Calculated properties

GaIO6Pb in P312, No. 149, -0.5% biaxial strain in the (0001) plane | evGW0@r2SCAN | calculated smallest direct gap 4.787 eV
indium phosphide, +1% biaxial strain in the (110) plane | HSE | calculated smallest direct gap 1.214 eV | total energy per atom referenced to zero strain 2.194 meV atom⁻¹ | direction-averaged in-plane stress σip (positive for tension) 1.357 GPa; vs experiment: unstrained InP (cubic, F-43m): band gap 1.34 eV (293 K)
palladium selenite in P21/m, No. 11 | rVV10 | calculated smallest direct gap 1.347 eV
PbSSeSr in R3m, No. 160, on the lattice of BaPbSSe | HSE | calculated smallest direct gap 2.299 eV
Ag2CdGeS3Se in Cm, No. 8 | HSE | calculated smallest direct gap 1.419 eV
B3GaInP5 in Cm, No. 8 | HSE | calculated smallest direct gap 1.076 eV | hole eff. mass (directional harmonic avg.) 0.335 mₑ
C4GeSi3 in P-4m2, No. 115, -3% uniaxial strain along [001] | HISS | calculated smallest direct gap 2.592 eV
InN3Sc2 in Immm, No. 71, +1.6% biaxial strain in the (010) plane | HSE | calculated smallest direct gap 2.774 eV
Li2Se4SnTh in P2/m, No. 10, -3% biaxial strain in the (001) plane, other dimensions held | HSE | calculated smallest direct gap 1.136 eV
AsB2Sb in R3m, No. 160, -3% uniaxial strain along [1-100] | evGW0@r2SCAN | calculated smallest direct gap 2.252 eV
Ge3N8SiSn2 in R3m, No. 160 | r2SCANh | calculated smallest direct gap 2.735 eV
Ca3Ga2O6 in I4/mmm, No. 139, at 6 GPa | r²SCAN | calculated smallest direct gap 3.364 eV
Ge2O7ScY in C2, No. 5, -1.6% biaxial strain in the (001) plane | HSE | calculated smallest direct gap 6.116 eV | total energy per atom referenced to zero strain 4.361 meV atom⁻¹ | direction-averaged in-plane stress σip (positive for tension) -3.369 GPa
Cu3NbSeTe3 in R3m, No. 160 | MS2 | calculated smallest direct gap 1.509 eV
As3B2In in Imm2, No. 44 | optB88-vdW | calculated smallest direct gap 0.437 eV
KNaMg2Ge4O10F2 in C2/m, on the lattice of KNaMg2Si4O10F2 | HSE | calculated smallest direct gap 5.709 eV
Cs2SeCl4Br2 in I4/mmm | DSH | calculated smallest direct gap 4.270 eV
GeSi3 in Pmmn, No. 59, +3% biaxial strain in the (001) plane | MN12-SX | calculated smallest direct gap 0.820 eV
KNa2LaI6 in R3, +0.5% biaxial strain in the (0001) plane | r²SCAN | calculated smallest direct gap 3.566 eV
AlGaPbTe4 in P4/nbm, No. 125 | HSE | calculated smallest direct gap 1.130 eV
Ga3AlP2N2 in Amm2 | TASK | calculated smallest direct gap 0.387 eV
AgF2Na in R-3m, No. 166 | HSE | calculated smallest direct gap 5.059 eV
CdMg3S3Se in R3m | GGA-PBEsol | calculated smallest direct gap 2.130 eV
PbZnS2 in Pmn21, at 1 GPa | r2SCAN+rVV10 | calculated smallest direct gap 1.119 eV
MgCdZnMoO6 in R3 | DD-RSH-CAM | calculated smallest direct gap 4.493 eV
AlGe2Sb in I-42d, No. 122, +0.8% biaxial strain in the (001) plane | GGA-PBEsol (remark: doubtful: the gap is so narrow that the bands may be crossed or inverted) | calculated smallest direct gap 0.134 eV
As2B5P2Sb in R3m, No. 160 | HISS | calculated smallest direct gap 2.938 eV | hole eff. mass (directional harmonic avg.) 0.286 mₑ
La2O5Sr3Te in P4/mmm, No. 123 | r2SCANh | calculated smallest direct gap 1.970 eV | median ħω of optical transitions 6.963 eV
Rb2SiTe4Zn in I-42m, No. 121 | PBE0 | calculated smallest direct gap 2.800 eV | modulus of rigidity (Hill average) 9.87 GPa | Young's modulus (Voigt–Reuss–Hill average) 24.93 GPa | elastic constant C11 28.62 GPa | elastic constant C12 11.08 GPa | elastic constant C13 6.34 GPa
HfNiS4Zr in Cm, No. 8, +2% biaxial strain in the (001) plane, other dimensions held | HSE | calculated smallest direct gap 0.992 eV | total energy per atom referenced to zero strain 7.933 meV atom⁻¹ | direction-averaged in-plane stress σip (positive for tension) 3.165 GPa
BiNbO6Pb2 in R3, No. 146, on the lattice of Sn2BiNbO6 | vdW-DF-C09 | calculated smallest direct gap 2.496 eV
Mg3S2Se4Zn3 in Cm, No. 8 | HSE | calculated smallest direct gap 3.055 eV